rev-vdW-DF2 gives Zr2SOH2Br2 (Pm) (strained +2.4% in shear between [100] and [010]) an onset of strong absorption (10 per μm) of 2.619 eV, a reflectance at 589 nm of 25.40 %, a refractive index at 589 nm of 3.032, an extinction coefficient at 589 nm of 0.000, a refractive index at 193 nm of 1.766 and an extinction coefficient at 193 nm of 1.923.
r2SCAN+rVV10 gives ScGa2AlN4 (Pmm2) an onset of strong absorption (10 per μm) of 3.982 eV, a reflectance at 589 nm of 17.74 %, a refractive index at 589 nm of 2.455, an extinction coefficient at 589 nm of 0.000, a refractive index at 193 nm of 2.432 and an extinction coefficient at 193 nm of 1.902.
SCAN gives Al2SSe2 (I41md) (at 2 gigapascals) an onset of strong absorption (10 per μm) of 4.571 eV, a reflectance at 589 nm of 15.91 %, a refractive index at 589 nm of 2.327, an extinction coefficient at 589 nm of 0.000, a refractive index at 193 nm of 2.812 and an extinction coefficient at 193 nm of 2.016.
PBEsol gives Sr2FeAsO6 (I4/m) (FM spin arrangement) an onset of strong absorption (10 per μm) of 1.680 eV, a reflectance at 589 nm of 24.57 %, a refractive index at 589 nm of 2.599, an extinction coefficient at 589 nm of 0.911 and a refractive index at 193 nm of 2.195.
r2SCAN predicts that Y2Sc2InN5 (Immm) has an onset of strong absorption (10 per μm) of 2.141 eV, a reflectance at 589 nm of 31.39 %, a refractive index at 589 nm of 3.489, an extinction coefficient at 589 nm of 0.434, a refractive index at 193 nm of 2.280 and an extinction coefficient at 193 nm of 1.900.
PBEsol predicts that Mg3Nb2O8 (C2/m) (-1% uniaxial strain along [100]) has an onset of strong absorption (10 per μm) of 4.856 eV, a reflectance at 589 nm of 13.06 %, a refractive index at 589 nm of 2.132, an extinction coefficient at 589 nm of 0.000, a refractive index at 193 nm of 2.280 and an extinction coefficient at 193 nm of 1.006.
HSE06 predicts that B4BiAsSb2 (Amm2) (-1.6% equibiaxial strain in (001)) has an onset of strong absorption (10 per μm) of 3.349 eV, a reflectance at 589 nm of 29.06 %, a refractive index at 589 nm of 3.339, an extinction coefficient at 589 nm of 0.021, a refractive index at 193 nm of 2.525 and an extinction coefficient at 193 nm of 3.272.
DD-r2SCANH gives Na2LiSbSe4 (I-4) an onset of strong absorption (10 per μm) of 3.574 eV, a reflectance at 589 nm of 15.62 %, a refractive index at 589 nm of 2.307, an extinction coefficient at 589 nm of 0.000, a refractive index at 193 nm of 2.592 and an extinction coefficient at 193 nm of 1.705.
rSCAN gives LiHfPtGa (F-43m) an onset of strong absorption (10 per μm) of 2.246 eV, a reflectance at 589 nm of 47.67 %, a refractive index at 589 nm of 5.461, an extinction coefficient at 589 nm of 0.038, a refractive index at 193 nm of 1.883 and an extinction coefficient at 193 nm of 2.912.
HSE06 gives K2HgSiSSe3 (Cm) an onset of strong absorption (10 per μm) of 2.897 eV, a reflectance at 589 nm of 17.81 %, a refractive index at 589 nm of 2.460, an extinction coefficient at 589 nm of 0.003, a refractive index at 193 nm of 2.117 and an extinction coefficient at 193 nm of 1.047.
MVS gives Au2HgSiS3Se (Cm) an onset of strong absorption (10 per μm) of 2.764 eV, a reflectance at 589 nm of 23.88 %, a refractive index at 589 nm of 2.908, an extinction coefficient at 589 nm of 0.095, a refractive index at 193 nm of 2.022 and an extinction coefficient at 193 nm of 1.576.
HSE12 gives Cu2ZnSiSe4 (Pmn21) (at 1 GPa) an onset of strong absorption (10 per μm) of 3.565 eV, a reflectance at 589 nm of 22.34 %, a refractive index at 589 nm of 2.793, an extinction coefficient at 589 nm of 0.002, a refractive index at 193 nm of 2.669 and an extinction coefficient at 193 nm of 1.501.
As measured, MgSiO3 (phase not stated) has a refractive index of 1.65 (at 589 nm). DD-r2SCANH gives magnesium metasilicate post-perovskite (Cmcm) an onset of strong absorption (10 per μm) of 9.846 eV, a reflectance at 589 nm of 6.042 %, a refractive index at 589 nm of 1.652, an extinction coefficient at 589 nm of 0.000, a refractive index at 193 nm of 1.737 and an extinction coefficient at 193 nm of 0.000.
HSE06 gives CoPS (cobalt phosphosulfide) (P21/c) an onset of strong absorption (10 per μm) of 2.416 eV, a reflectance at 589 nm of 36.70 %, a refractive index at 589 nm of 4.067, an extinction coefficient at 589 nm of 0.168, a refractive index at 193 nm of 2.386 and an extinction coefficient at 193 nm of 1.924.
In experiments on Zn0.5Mg0.5Ga2O4 (alloy, spinel, Fd-3m), the refractive index is 2.013 (single crystal, at 300 nm, ellipsometry). PBEsol predicts that MgZnGa4O8 (Amm2) has an onset of strong absorption (10 per μm) of 3.938 eV, a reflectance at 589 nm of 14.09 %, a refractive index at 589 nm of 2.202, an extinction coefficient at 589 nm of 0.000, a refractive index at 193 nm of 2.540 and an extinction coefficient at 193 nm of 0.604.
OFR2 gives Sr2Ca2Bi2Se (I4/mmm) (at 1 GPa) an onset of strong absorption (10 per μm) of 1.496 eV, a reflectance at 589 nm of 39.50 %, a refractive index at 589 nm of 3.920, an extinction coefficient at 589 nm of 1.308, a refractive index at 193 nm of 0.907 and an extinction coefficient at 193 nm of 1.365.
HSE06+D3 gives MgAl2SnO6 (P-3m1) an onset of strong absorption (10 per μm) of 6.315 eV, a reflectance at 589 nm of 6.854 %, a refractive index at 589 nm of 1.709, an extinction coefficient at 589 nm of 0.008, a refractive index at 193 nm of 1.927 and an extinction coefficient at 193 nm of 0.174.
revM11 predicts that BTe (P-3m1) has an onset of strong absorption (10 per μm) of 7.688 eV, a reflectance at 589 nm of 15.70 %, a refractive index at 589 nm of 2.312, an extinction coefficient at 589 nm of 0.000, a refractive index at 193 nm of 2.892 and an extinction coefficient at 193 nm of 0.000.
PBEsol gives Cu3AgZn2Si2Te8 (C2) (+0.5% equibiaxial strain in (010)) an onset of strong absorption (10 per μm) of 1.195 eV, a reflectance at 589 nm of 33.13 %, a refractive index at 589 nm of 3.500, an extinction coefficient at 589 nm of 0.828, a refractive index at 193 nm of 1.414 and an extinction coefficient at 193 nm of 2.245.
PBEsol gives LaScAl2O6 (P-3m1) an onset of strong absorption (10 per μm) of 4.197 eV, a reflectance at 589 nm of 13.33 %, a refractive index at 589 nm of 2.150, an extinction coefficient at 589 nm of 0.000, a refractive index at 193 nm of 2.518 and an extinction coefficient at 193 nm of 1.005.
evGW0@r2SCAN predicts that RhAsS (Pmn21) has an onset of strong absorption (10 per μm) of 1.996 eV, a reflectance at 589 nm of 46.64 %, a refractive index at 589 nm of 5.185, an extinction coefficient at 589 nm of 0.784, a refractive index at 193 nm of 1.620 and an extinction coefficient at 193 nm of 2.457.
HSE06 gives K2PdH3Cl (Amm2) an onset of strong absorption (10 per μm) of 3.750 eV, a reflectance at 589 nm of 7.940 %, a refractive index at 589 nm of 1.785, an extinction coefficient at 589 nm of 0.000 and an extinction coefficient at 193 nm of 0.754.
r2SCAN50 gives MoBiF6 (R-3) an onset of strong absorption (10 per μm) of 7.884 eV, a reflectance at 589 nm of 4.047 %, a refractive index at 589 nm of 1.504, an extinction coefficient at 589 nm of 0.000, a refractive index at 193 nm of 1.607 and an extinction coefficient at 193 nm of 0.000.
HSEsol predicts that BaAgAlF6 (P312) (at 1.5 gigapascals) has an onset of strong absorption (10 per μm) of 8.228 eV, a reflectance at 589 nm of 3.319 %, a refractive index at 589 nm of 1.446, an extinction coefficient at 589 nm of 0.000, a refractive index at 193 nm of 1.551 and an extinction coefficient at 193 nm of 0.017.